Ta4Mo3Pt (space group Pmmm) / r²SCAN / 5d-projected electron count per Ta site in the occupied bands 3.8 / normalized first moment of the occupied Ta 5d projected density of states about EF -2.55 eV / 4d-projected electron count per Mo site in the occupied bands 5.4 / normalized first moment of the occupied Mo 4d projected density of states about EF -2.21 eV / 5d-projected electron count per Pt site in the occupied bands 8.7 / normalized first moment of the occupied Pt 5d projected density of states about EF -4.67 eV
BiAc2Tl3S6 (space group C2/m) / r2SCAN+rVV10 / 6s-projected electron count per Tl site in the occupied bands 1.9 / centre of gravity of the occupied Tl 6s states with respect to the top of the valence band -4.16 eV / 6p-projected electron count per Tl site in the occupied bands 0.9 / 6s-projected electron count per Bi site in the occupied bands 2.0 / centre of gravity of the occupied Bi 6s states with respect to the top of the valence band -9.89 eV / 6p-projected electron count per Bi site in the occupied bands 2.1
ZnRhCoHf (space group F-43m) / r²SCAN / C11 222 GPa / C12 139 GPa / C44 90.1 GPa
Al9Ni3Dy (space group R32) / r²SCAN / unscreened Drude plasma energy 3.41 eV / smallest principal value of unscreened ħω_p 3.21 eV / first (lowest) plasmon energy 16.30 eV / solar absorptance of an opaque sample 48 % / light transmittance τv of a 10 nm layer 18 % / hyperbolic spectral bandwidth Δ(ħω) 0.00 eV
MnP4O12 (space group C2/c) / r2SCAN+U / total magnetic moment per atom 0.00 μB per atom
MgCrSn4 (space group I4/mcm) / r²SCAN / abs(m_spin) on Cr (SOC) 3.40 Bohr magnetons
C16H18Se2 (space group P-1) / r2SCAN+rVV10 / energy separation ΔE to the next valence band 0.15 eV
C19H14O3 (space group P-1) / r2SCAN+rVV10 / electron effective mass me* at 16° to [1−10] 2.7 m₀ / electron effective mass me* at 18° to [110] 5.3 m₀ / electron effective mass me* at 11° from the (001) normal 12 m₀
MnPb5Sb2O11 (space group Cmcm) / r2SCAN+U / 6s-projected electron count per Pb site in the occupied bands 1.8 / centre of gravity of the occupied Pb 6s states with respect to the top of the valence band -6.13 eV / 6p-projected electron count per Pb site in the occupied bands 1.1 / centre of gravity of the occupied Pb 6p states with respect to the top of the valence band -3.39 eV / 3d-projected electron count per Mn site in the occupied bands 5.2 / centre of gravity of the occupied Mn 3d states with respect to the top of the valence band -2.20 eV
RhNbP2 (space group Pnma) / r²SCAN / formation energy -0.91 eV atom⁻¹
AuTiZr2C (space group P4/mmm) / r²SCAN / ħω_p 2.96 eV / Fermi velocity vF (rms) 3.80 ×10⁵ m/s / ρ·λ 22.9 ×10⁻¹⁶ Ω m² / minimum plasma energy ħω_p 2.84 eV / maximum plasma energy ħω_p 3.01 eV / ρ × λ (best axis) 21.3 ×10⁻¹⁶ Ω m²
Au2Mg2La3Si4 (space group Immm) / r²SCAN / 400–700 nm absorption cross section per volume of a sphere in water in the small-particle limit 13 μm²/μm³ / 700–1350 nm absorption cross section per volume of a sphere in water in the small-particle limit 4.4 μm²/μm³